DFT results

At the DFT (r2SCAN) level, a Ca atom occupying an Al lattice site next to a B atom occupying an Al lattice site in wurtzite AlN (C1-symmetric defect with net charge +1) shows a minimum B-N bond distance at the defect site of 1.445 angstrom and a net spin magnetic moment of 2 Bohr magnetons.
According to r2SCAN with HSE06 band edges, Si at an interstitial site in ordered Ga<sub>0.875</sub>Al<sub>0.125</sub>As [F-43m, #216] (ordered alloy, elemental reference states for all atomic chemical potentials) (remark: a lower state may be missing; not checked against measurements) has a defect formation energy E^f for a mid-gap Fermi level of 4.08 eV and a most stable charge state with the Fermi level at midgap of 2 e.
At the hybrid DFT (HSE06) level, In substituting for P near the interface between Al<sub>2</sub>O<sub>3</sub> and In-terminated InP(001) (4.7 Å into the InP from interface 2, the lower cation-terminated (001) face of InP against Al2O3, at a site bonded to 4 In) (remark: one site in one model; this method missed its lab check; includes rebonding) shows a ΔQ (+2/0) of 20.3 amu^½ Å.
According to DFT (r2SCAN), an O atom (bonded to 2 In and 1 Ga; 3.82 Å from the defect) at an O vacancy with one H 3.6 Å away (charge -1; as H on metal; the missing O was bonded to 2 In and 1 Zn; the metals nearest to the vacant site are In at 1.6 Å, In at 2.1 Å, In at 2.2 Å, Zn at 2.6 Å and Zn at 3.1 Å) in a-InGaZnO (In:Ga:Zn = 3:1:1) (remark: such values missed their lab check; a learned potential made the glass; it may ionize in a larger cell; metals trap two of the electrons, and in HSE06 such forms are almost never as stable as charge +1) has an electric quadrupole coupling constant C_Q of the O-17 nucleus of 5.43 MHz and an electric field gradient asymmetry parameter of 0.59.
According to DFT (r2SCAN), a Ga atom (bonded to 4 O; 3.11 Å from the defect) at interstitial H (charge -1; as H on metal; nearest metals In at 1.8 Å, In at 2.2 Å, Zn at 2.4 Å, Ga at 3.1 Å and Ga at 3.3 Å) in amorphous InGaZnO4 (remark: not checked against measurements; a learned potential made the glass; usually not the lowest form at this charge; includes a lasting rearrangement of the glass; without the cell's charged background, about 0.2 eV higher per unit of positive charge; with the core hole its sign may differ) has an initial-state Ga 1s core-level shift (CLS) from the mean Ga binding energy in the defect-free film of 0.23 eV and a ΔE<sub>B</sub>(Ga 1s, initial state) with respect to the same site in the defect-free cell of 0.15 eV.
According to RPBE ΔSCF on r2SCAN+rVV10 geometries, an O atom (in C5O5W; bonded to C, and to Ru of the surface; one of 2 alike) of the adsorbed product of the step W(CO)6 → W(CO)5* + CO* on bare (0001)-oriented ruthenium surface (surface coverage 0.99 nm⁻²) (remark: its lab check passed, but had no case like this; the product may have lower forms) has an O 1s core-level binding energy relative to E<sub>F</sub> (calibrated against one experimental peak) of 531.10 eV.
According to DFT (r2SCAN), an O atom (bonded to 3 Ga; 3.46 Å from the defect) at an O vacancy (charge +2; the missing O was bonded to 3 Ga; nearest metals Ga at 1.7 Å, Ga at 2.1 Å, Ga at 2.2 Å, Ga at 2.5 Å and Ga at 3.3 Å) in a-InGaO (In:Ga = 1:5) (remark: such values missed their lab check; a learned potential made the glass) has an electric quadrupole coupling constant C_Q of the O-17 nucleus of 6.19 MHz and an electric field gradient asymmetry parameter of 0.28.
According to hybrid DFT (HSE06), H at an interstitial site in cubic ZnTe (total magnetic moment 1 μB for q = 0 and 0 μB for q = -1) (remark: one charge is never the lowest (negative U)) has a ΔQ (0/-1) of 14.61 amu^½ Å and a largest atomic displacement between the 0 and -1 charge states of 2.39 angstrom.